D03 Mn₃Ga by MACE-MPA-0 (machine-learned potential) (remark: without LO-TO splitting) -> highest optical phonon frequency at Γ 224 1/cm
Ni₂GeO₄ in No. 227, +1% biaxial strain in the (001) plane by DFT-PBEsol (remark: without LO-TO splitting) -> highest optical phonon frequency at Γ 663 1/cm
palladium platinum hydride (PdPtH₆) in No. 148 by DFT-HSE06 (remark: without LO-TO splitting) -> highest optical phonon frequency at Γ 2107 1/cm
LaZrNi2Ge2 in P-3m1 by DFT-PBEsol (remark: without LO-TO splitting) -> highest optical phonon frequency at Γ 246 1/cm